* hexagonal WMoS$_4$ (space group P-6m2), Nb dopant on a Mo site, on 1 of 4 sublattice sites: PET-OMat-S (machine-learned potential) (remark: doubtful: it includes the strain energy of another functional's geometry) substitution energy -0.4 eV
* Ga2Al5As5Sb2 (space group Cm), Zn substituting for Al (site 1 of 5), 1 in 15: GGA-PBEsol (remark: doubtful) substitution energy 0.5 eV
* La4BiSb3 (space group Pm-3m), Sn substituting for Bi, 1 in 4: GGA-PBE substitution energy 1.1 eV
* monoclinic GaAl$_3$B$_2$N$_6$ (space group Cm), Sn dopant on an Al site (site 3 of 3), on 1 of 9 sublattice sites: PET-OMat-S+D3(BJ) (machine-learned potential) substitution energy 4.6 eV